## orthorhombic Ge1 Li2 O4 Zn1 (space group Pmn21)
r²SCAN results
gap slope with pressure: 31.6 meV/GPa
calculated gap slope with log volume: -2.97 eV
calculated least direct gap slope with log volume: -2.97 eV
hydrostatic bulk modulus: 94.1 GPa